Calculated properties

When the gas-phase insertion Si(CH3)3(N(CH3)2) + SiF2 → CH3N(CH3)Si(CH3)2SiF2CH3 is calculated with transition-state theory with Eckart tunneling on ωB97M-V//ωB97X-D3(BJ) (remark: this method missed its lab check on rates; may be far slower at low pressure), the log10(k_∞/k_coll) at 100 °C is -24.3, the log10(k_∞/k_coll) at 200 °C is -20.6, the log10(k_∞/k_coll) at 300 °C is -18.2 and the log10(k_∞/k_coll) at 400 °C is -16.5.
We ran transition-state theory on r²SCAN+rVV10 on the reaction [C6H5N]H* + Hf(NMe2)4 → [C6H5N]Hf(NMe2)3* + HNMe2 (Hf(NMe2)4 = tetrakis(dimethylamido)hafnium) at a full inhibitor layer of aniline (bound by aniline → C6H6N* + H*; 4.5 per nm²), less one molecule per cell, on bare C54-TiSi2(001) (1.57 nm² cell, gas at 10 Pa) (remark: not checked against measurements; other bonds change too; the slab has a lower form; with estimated vibrations) and found that its base-10 logarithm of the reactive sticking coefficient, 250 °C is -18.3.
We ran transition-state theory with Eckart tunneling on ωB97M-V//ωB97X-D3(BJ) on the gas-phase abstraction TiCpCl3 + H → TiCpCl2 + HCl (remark: not checked against measurements) and found that its log10(k_∞/k_coll) at 100 °C is -6.0, its log10(k_∞/k_coll) at 200 °C is -5.3, its log10(k_∞/k_coll) at 300 °C is -4.8 and its log10(k_∞/k_coll) at 400 °C is -4.5.
When the gas-phase reaction Hf(CH3O)3Cp + cyclo[NHSiH2NHSiH2] → Hf(NHSiH2NHSiH2(cyclo[CHCHCHCHCH]))(CH3O)3 (second reactant: a molecular model of a silazane ring of two Si; surface modeled: silicon nitride) is calculated with transition-state theory with Eckart tunneling on ωB97M-V//ωB97X-D3(BJ) (remark: not checked against measurements; another of the model's groups binds in the highest saddle, which may lie too low; a structure keeps a stray imaginary mode), the log10(k_∞/k_coll) at 100 °C is -16.1, the log10(k_∞/k_coll) at 200 °C is -14.2, the log10(k_∞/k_coll) at 300 °C is -12.9 and the log10(k_∞/k_coll) at 400 °C is -12.0.
We ran transition-state theory on rev-vdW-DF2//r²SCAN+rVV10 on the reaction MoO2Cl2 → MoO2Cl* + Cl* at a full inhibitor layer of bis(dimethylamino)dimethylsilane (bound by SiMe2(NMe2)2 → SiC4H12N* + C2H6N*; 1.3 per nm²), less one molecule per cell, on clean W(110) (surface cell area 1.48 nm², p = 10 Pa) (remark: not checked against measurements; an upper limit; with estimated vibrations) and found that its base-10 logarithm of the reactive sticking coefficient, 400 °C is 0.0.
When the reaction MoCl4* + H2 → MoHCl3* + HCl on TiN(111), with a full layer of O in the places of the next N, and H on one O in three, carrying the product of O-H* + MoCl5 → O-MoCl4* + HCl (surface cell area 0.93 nm², p = 10 Pa) is calculated with transition-state theory on r²SCAN+rVV10 (remark: not checked against measurements; a higher saddle may lie on the way; an unconfirmed saddle; from a constrained structure, not a true saddle; the precursor's own reaction is doubtful), the base-10 logarithm of the reactive sticking coefficient, 250 °C is -11.1.
When the reaction [C5H14NSi]* + GaCl3 → Cl* + [C5H14NSi]GaCl2* at a full inhibitor layer of (dimethylamino)trimethylsilane (bound by SiMe3(NMe2) → SiC5H14N* + ½ H2; 2.0 per nm²) on bare Mo(110) (1.54 nm² cell, gas at 10 Pa) is calculated with transition-state theory on r²SCAN+rVV10 (remark: not checked against measurements; an upper limit; with estimated vibrations), the base-10 logarithm of the reactive sticking coefficient, 250 °C is 0.0.
When the abstraction RhCl(CO)2(g) + CH3(g) → Rh(CO)2(g) + CH3Cl(g) is calculated with transition-state theory with Eckart tunneling on ωB97M-V//ωB97X-D3(BJ) (remark: not checked against measurements; the pair may be trapped as a complex), the log10(k_∞/k_coll) at 100 °C is -8.5, the log10(k_∞/k_coll) at 200 °C is -7.6, the log10(k_∞/k_coll) at 300 °C is -7.0 and the log10(k_∞/k_coll) at 400 °C is -6.6.
When the oxidative addition [Ir(Me-amd)(CO)2] + HCl → [IrH(Me-amd)Cl(CO)2] in the gas phase (Me-amd: N,N'-dimethylacetamidinate) is calculated with transition-state theory with Eckart tunneling on ωB97M-V//ωB97X-D3(BJ) (remark: this method missed its lab check on rates; may be far slower at low pressure), the log10(k_∞/k_coll) at 100 °C is -11.9, the log10(k_∞/k_coll) at 200 °C is -10.3, the log10(k_∞/k_coll) at 300 °C is -9.3 and the log10(k_∞/k_coll) at 400 °C is -8.5.
We ran transition-state theory on HSE06-D3(BJ)//r²SCAN+rVV10 on the reaction O-H* + Hf(NMe2)4 → O-Hf(NMe2)3* + HNMe2 (Hf(NMe2)4 = tetrakis(dimethylamido)hafnium) on amorphous MoO3 surface bearing 4.1 OH groups per square nanometer, a model of the native oxide on Mo metal (surface cell area 1.46 nm², p = 10 Pa) (remark: r2SCAN+rVV10 missed its lab check on sticking probabilities; an upper limit; its electronic state is in doubt; no saddle was found; one patch of a glass that a learned potential made; the path was followed in a higher electronic state) and found that its base-10 logarithm of the reactive sticking coefficient, 250 °C is 0.0.
We ran transition-state theory on r²SCAN+rVV10 on the reaction N-H* + Hf(NEtMe)4 → N-Hf(NEtMe)3* + HNEtMe (Hf(NEtMe)4 = tetrakis(ethylmethylamido)hafnium) at a full inhibitor layer of acetylacetone (enol) (bound by Hacac + NH2* → C5H7O2* + NH3; 3.4 per nm²), less one molecule per cell, on amorphous Si3N4 with 4.3 NH2 and 4.3 NH per nm² (1.16 nm² cell, gas at 10 Pa) (remark: not checked against measurements; from a constrained structure, not a true saddle; its edge-sharing tetrahedra may be unusually reactive; one patch of a glass that a learned potential made; the slab has a lower form; with estimated vibrations) and found that its base-10 logarithm of the reactive sticking coefficient, 250 °C is -24.1.
We ran transition-state theory with Eckart tunneling on ωB97M-V//ωB97X-D3(BJ) on MoO2I2 + CH3OH → MoO2(CH3O)I + HI (gas-phase protonolysis) (remark: this method missed its lab check on rates) and found that its log10(k_∞/k_coll) at 100 °C is -10.7, its log10(k_∞/k_coll) at 200 °C is -9.5, its log10(k_∞/k_coll) at 300 °C is -8.7 and its log10(k_∞/k_coll) at 400 °C is -8.1.
When the gas-phase reaction Si(OCH3)3(CH2CH2CH3) + cyclo[OSiH2OSiH2OSiH2] → Si(OCH3)2(CH2CH2CH3)(OSiH2OSiH2OSiH2OCH3) (second reactant: a molecular model of a siloxane ring of three Si; surface modeled: silica) is calculated with transition-state theory with Eckart tunneling on ωB97M-V//ωB97X-D3(BJ) (remark: not checked against measurements; a lower saddle may exist), the log10(k_∞/k_coll) at 100 °C is -13.2, the log10(k_∞/k_coll) at 200 °C is -12.0, the log10(k_∞/k_coll) at 300 °C is -11.2 and the log10(k_∞/k_coll) at 400 °C is -10.6.
We ran transition-state theory with Eckart tunneling on ωB97M-V//ωB97X-D3(BJ) on the gas-phase protolysis Si(CH3)3(N(CH3)2) + CH3OH → Si(CH3)3(OCH3) + HN(CH3)2 (remark: this method missed its lab check on rates) and found that its log10(k_∞/k_coll) at 100 °C is -16.2, its log10(k_∞/k_coll) at 200 °C is -14.0, its log10(k_∞/k_coll) at 300 °C is -12.6 and its log10(k_∞/k_coll) at 400 °C is -11.5.
When the reaction Ru(tmm)(CO)3 → Ru(tmm)(CO)2* + CO* (Ru(tmm)(CO)3 = tricarbonyl(trimethylenemethane)ruthenium) at a full inhibitor layer of aniline (bound by aniline → C6H6N* + ½ H2; 2.0 per nm²), less one molecule per cell, on clean Co(0001) (surface cell area 1.47 nm², p = 10 Pa) is calculated with transition-state theory on r²SCAN+rVV10 (remark: not checked against measurements; from a constrained structure, not a true saddle; with estimated vibrations), the base-10 logarithm of the reactive sticking coefficient, 250 °C is 0.0.
When the reaction Mo(C6H6)2 → Mo(C6H6)* + C6H6 at a full inhibitor layer of acetic acid (bound by AcOH + OH* → C2H3O2* + H2O; 5.4 per nm²), less one molecule per cell, on amorphous Al2O3 with 7.2 OH per nm² (1.11 nm² cell, gas at 10 Pa) is calculated with transition-state theory on HSE06-D3(BJ)//r²SCAN+rVV10 (remark: not checked against measurements; a lower path may exist; a structure isn't fully relaxed; an unconfirmed saddle; one patch of a glass that a learned potential made; the reference layer relaxed to a lower form; the slab has a lower form; with estimated vibrations), the base-10 logarithm of the reactive sticking coefficient, 250 °C is -23.0.